Calculated properties

## GeS2 (space group #15)
r²SCAN, of the electrons alone, at long wavelengths results
birefringence δ: 0.179
optical refractive index: 2.208
observed: GeS2 (amorphous): refractive index = 2.2 (at 589 nm)

## Hf4Rb4Ge3O16 (space group #32)
r²SCANh, of the electrons alone, at long wavelengths results
birefringence δ: 0.017
optical refractive index: 1.581

## LaAlN2 (space group P3121)
HSE06, of the electrons alone, at long wavelengths results
birefringence δ: 0.059
optical refractive index: 2.409

## LiNbO3-type TiZnO3 (space group #161)
r²SCANh, of the electrons alone, at long wavelengths results
birefringence δ: 0.135
optical refractive index: 2.265

## calcite LuBO3
r²SCAN, of the electrons alone, at long wavelengths results
birefringence δ: 0.080
optical refractive index: 1.806

## InSi2P (space group #29)
r²SCAN, of the electrons alone, at long wavelengths results
birefringence δ: 0.123
optical refractive index: 3.353

## stibioclaudetite (SbAsO3) (space group P21/c)
r²SCAN, of the electrons alone, at long wavelengths results
birefringence δ: 0.135
optical refractive index: 2.055

## NbScCa2O6 (space group #146)
r²SCAN, of the electrons alone, at long wavelengths results
birefringence δ: 0.038
optical refractive index: 2.098

## In4ZnMgGe2N8 (space group #1)
r²SCANh, of the electrons alone, at long wavelengths results
birefringence δ: 0.040
optical refractive index: 2.412

## KN3H (space group P1)
HSE06, of the electrons alone, at long wavelengths results
birefringence δ: 0.292
optical refractive index: 1.454

## VO2F (space group #9)
r²SCAN, of the electrons alone, at long wavelengths results
birefringence δ: 0.535
optical refractive index: 2.214

## Cs5Ta2Nb3O10F10 (space group I4/m)
r²SCAN, of the electrons alone, at long wavelengths results
birefringence δ: 0.353
optical refractive index: 1.844

## RbTlHg2Cl6 (space group P4/mmm)
HSEsol, of the electrons alone, at long wavelengths results
birefringence δ: 0.112
optical refractive index: 1.954

## V2TiO7 (space group #1)
r²SCAN+U, of the electrons alone, at long wavelengths results
birefringence δ: 0.253
optical refractive index: 2.434

## Zn2SiO4 (space group #121)
r²SCAN, of the electrons alone, at long wavelengths results
birefringence δ: 0.011
optical refractive index: 1.742
observed: Zn2SiO4 (willemite, R-3): refractive index = 1.691 (at 589 nm); Zn2SiO4 (β): size of the birefringence = 0.009 (at 589 nm)

## Al7ScN8 (space group #156)
r²SCAN, of the electrons alone, at long wavelengths results
birefringence δ: 0.029
optical refractive index: 2.127